{"formula": "diamond cubic Si", "case": "Se-As pair (Se(Si)–As(Si)), charge 0, spin 1/2, about C3v symmetry, nucleus: Si with 3 Si at 2.33 to 2.34 Å and 1 Se at 2.41 Å, with the most spin, mean of 3 alike", "xc": "PBEsol on HSE06 geometries", "remark": "probably depends on the cell's size", "integrated spin magnetization in the atom's Voronoi volume [electrons]": 0.083}
{"formula": "hydroxylated w-ZnO(0001) with a bridging OH coverage of 5.6 nm⁻²", "case": "O atom (bonded to C, and to Zn of the surface; O-C 1.17 Å, O-surface Zn 2.27 Å) of intact adsorbed Mo(CO)6, adsorption density 0.92 nm⁻²", "xc": "r²SCAN on r²SCAN+rVV10 geometries", "remark": "the slab has an unscreened polarization field; a bond of the surface opens", "net Bader charge of the oxygen atom in the ground state [e]": -1.24, "final-state Bader charge of O, including the core-hole charge [e]": -0.77, "increase in the adsorbate's Bader electron population with the core hole (an overestimate of the charge transfer)": 0.16}
{"formula": "m-HfO2", "case": "vacancy-N pair (V(O)–N(O)), 4-fold Hf-coordinated O site (mean distance 2.20 Å) and 4-fold Hf-coordinated O site (mean distance 2.20 Å), total magnetic moment 0 μB for q = -1 and 1 μB for q = -2, metastable configuration for q = -2", "xc": "HISS", "remark": "the pair isn't bound at some charges; such barriers missed their lab check, and real ones can be far lower", "ΔE_b for electron capture, q = -1 (classical, from potential energy curves along the configuration coordinate) [eV]": 0.12}
{"formula": "thermal ALD of iridium films on Ir(211) from Ir(CH2CHCH2)(CO)3, with O2 as the second reactant", "case": "doses: 10 Pa for 2 s then 100 Pa for 10 s, with 5 s purges", "xc": "a mean-field microkinetic model on optB88-vdW//rev-vdW-DF2 (worse than guessing on published processes)", "remark": "this model missed its lab check; every site acts as a step edge in the model; the precursor already loosens a ligand as it lands; the model has no sink for the precursor's carbon, so any that stays limits growth; crowding rests on a rough rule; no growth of Ir, with solid C favoured; that may be false, as this functional puts deposition too far uphill; not yet steady; a gap in growth may be false, as a full layer can jam in the model", "net Ir GPC at 100 °C [atoms/nm²]": 0.00}
{"formula": "the reaction Ru(Me-amd)2(CO)2* → Ru(Me-amd)2(CO)* + CO* on Ru(0001) precovered with 5.7 CO per nm²", "case": "1.59 nm² cell, Me-amd: N,N'-dimethylacetamidinate", "xc": "RPBE//rev-vdW-DF2", "remark": "the clean surface was searched harder than the layer", "transition-state energy relative to that on the clean surface, both referenced to the gas phase [eV]": 2.07}
{"formula": "amorphous indium gallium zinc oxide with an atomic ratio of In:Ga:Zn = 2:1:2", "case": "Zn atom (bonded to 4 O; 3.67 Å from the defect) at an O vacancy with one H 2.2 Å away (charge -1; as H on metal; the missing O was bonded to 1 In and 3 Zn; the metals nearest to the vacant site are Zn at 1.5 Å, In at 1.9 Å, Zn at 2.4 Å, Zn at 2.5 Å and Zn at 3.7 Å)", "xc": "r²SCAN", "remark": "not checked against measurements; a learned potential made the glass; metals trap two of the electrons, and in HSE06 such forms are almost never as stable as charge +1; without the cell's charged background, about 0.2 eV higher per unit of positive charge; with the core hole its sign may differ", "Zn 1s BE shift (initial state only) vs. mean Zn BE of the defect-free film [eV]": -0.06, "defect-induced initial-state shift in the Zn 1s binding energy of the same atom [eV]": 0.04}
{"formula": "α-cristobalite SiO2(101) with 4.9 NH2 per nm²", "case": "etch step (*O)3Si(OH) + H2O(g) → (*O)2Si(OH)2 + *OH (H2O breaking the Si-O back bond, with a neighbouring group of the surface as the proton's relay), 1.63 nm² cell", "xc": "r²SCAN+rVV10", "remark": "not checked against measurements; the surface is metastable, as it has a lower form", "ΔE_ads prior to reaction (< 0 when bound) [eV]": -0.58, "relative energy of the product (separated reactants = 0) [eV]": -0.07, "relative energy of the product at the best site found (separated reactants as zero) [eV]": -0.14}
{"formula": "monoclinic Ga2O3", "case": "H-Ca pair (H(i)–Ca(Ga)), charge +1, spin 1/2, on the Ga site with 6 O at a mean 2.00 Å, about C1 symmetry, nucleus: Ga with 6 O at 1.94 to 2.07 Å, 2.07 Å from the atom with the most spin", "xc": "PBEsol on HSE06 geometries", "remark": "the isotropic part lacks core polarization", "gallium-69 contact hyperfine constant [MHz]": -37.3, "dipolar hyperfine coupling T(⁶⁹Ga) (A∥ = A_iso + 2T) [MHz]": -0.32}
{"formula": "alpha-Al2O3", "case": "Zn-Si pair (Zn(Al)–Si(Al)), charge +1, spin 1/2, about C1 symmetry, nucleus: O with 3 Al at 1.84 to 1.95 Å and 1 Zn at 1.92 Å, 2.7 Å from the atom with the most spin", "xc": "HSE06", "PAW-sphere p spin population of the atom [electrons]": 0.142}
{"formula": "bare Cu(100) slab", "case": "N atom (in C6H18N3Sn; bonded to 2 C and Sn; one of 2 alike) of reacted Sn(NMe2)4 (split into C6H18N3Sn (on Cu) and C2H6N (on Cu)), adsorption density 0.99 nm⁻²", "xc": "r²SCAN ΔSCF on r²SCAN+rVV10 geometries", "remark": "not checked against measurements; other products may be lower", "work-function-corrected N 1s binding energy shift (adsorbate-free surface Φ added) from N bonded to 2 C and Sn in tetrakis(dimethylamido)tin(IV) vapour [eV]": -1.25, "ΔE_B(N 1s), initial-state part (vs. N bound to 2 C and Sn in gas-phase Sn(NMe2)4, adsorbate-free surface WF added) [eV]": 0.54, "final-state (screening) part of the N 1s shift (relative to N bonded to 2 C and Sn in gaseous Sn(NMe2)4, after adding the adsorbate-free surface's work function) [eV]": -1.79}
{"formula": "monoclinic ZrO2", "case": "La-Cl pair (La(Zr)–Cl(O)), charge -1, spin 1/2, on the O site with 3 Zr at a mean 2.09 Å, about C1 symmetry, nucleus: O with 4 Zr at 2.13 to 2.30 Å, 3.76 Å from the atom with the most spin", "xc": "DD-PBE0 on HSE06 geometries", "isotropic ¹⁷O hyperfine constant A_iso [MHz]": -0.63, "axial component of the ¹⁷O hyperfine tensor, (A∥ − A_iso)/2 [MHz]": -2.22, "e²qQ/h for ¹⁷O [MHz]": -0.47, "integrated spin magnetization in the atom's Voronoi volume [electrons]": 0.022}
{"formula": "cubic diamond (C)", "case": "substitutional Ba atom (Ba(C)), charge state +2, 2 unpaired electrons, free-carrier scattering neglected, defect concentration 1 × 10²⁰ cm⁻³", "xc": "HSE06 (partly with r²SCAN force constants) + T-matrix and Boltzmann transport", "remark": "the same calculation in r2SCAN missed its lab check on dopants that give free carriers; leaves out scattering by the defect's spin or reorientation; from a small supercell, whose images affect the defect strongly", "phonon thermal conductivity at room temperature with the defect's mass mismatch but unchanged force constants [W/m·K]": 549, "phonon thermal conductivity at room temperature with defect-induced force-constant changes but no mass difference [W/m·K]": 536}
{"formula": "N2⁺ + Cr(CO)5 + 2e⁻ fragmentation channel of gas-phase Cr(CO)5(N2) under electron impact", "xc": "r²SCAN-D4//ωB97X-D3(BJ)", "thermochemical onset at 0 K [eV]": 16.58}
{"formula": "AlF3", "case": "struck F lattice atom, α-AlF3, 2-fold coordinated by Al, 176-atom supercell at 0 K, recoil along [-0.81 -0.19 1 0.1], 79° from the nearest bond direction, impact parameter 0.8 Å to the F atom 3.3 Å ahead, single trajectory at 35.7 eV recoil energy", "xc": "r²SCAN molecular dynamics", "excess potential energy over the defect-free crystal at t = 30.11 fs [eV]": 17.92, "excess potential energy over the defect-free crystal at t = 44.79 fs [eV]": 21.86, "excess potential energy over the defect-free crystal at t = 69.43 fs [eV]": 23.29, "excess potential energy over the defect-free crystal at t = 103.52 fs [eV]": 19.30, "excess potential energy over the defect-free crystal at t = 151.46 fs [eV]": 18.16, "excess potential energy over the defect-free crystal at t = 229.11 fs [eV]": 15.00}
{"formula": "rutile SnO2", "sg": "P42/mnm", "case": "Zn-F pair (Zn(Sn)–F(O)), lowest-energy configuration for each charge state", "xc": "HSE06", "remark": "not checked against measurements", "relaxation volume at charge -1, Fermi level at the top of the valence band [Å^3]": 2.1, "relaxation volume for q = -1, E_F at the CBM [Å^3]": -6.8, "dΔE_f/dε for (001) in-plane biaxial strain (positive in tension), q = -1, ε_F = 0 at the VBM [meV/%]": -47, "strain derivative of the defect formation energy under uniaxial tension along [100], charge state -1, Fermi level at the VBM [meV/%]": -10}
{"formula": "breaking of the Si-O bond of Si(OH)3-OH with H3PO4 as the aqueous etchant", "case": "plus 2 explicit H2O, etchant conc. 1 M, proceeding associatively", "xc": "LC-ωPBE-D3(BJ)/SMD//B3LYP-D4", "remark": "this method missed its lab check", "Gibbs free energy of the reactant complex relative to the separated reactants at 25 °C [kJ mol⁻¹]": 14.9, "Gibbs free energy of the first transition state (Si-O bond formation) relative to the separated reactants at 25 °C [kJ mol⁻¹]": 44.5, "Gibbs free energy of the first intermediate (adduct) relative to the separated reactants at 25 °C [kJ mol⁻¹]": 39.7, "Gibbs energy ΔG of transition state 2 (transfer of hydrogen) relative to the infinitely separated reactants at 25 °C [kJ mol⁻¹]": 51.1, "ΔG(separated reactants → adduct Int2) at 25 °C [kJ mol⁻¹]": 40.7, "free energy at 25 °C of the third activated complex (cleavage of the Si-O bond) with the separated reactants taken as zero [kJ mol⁻¹]": 43.3}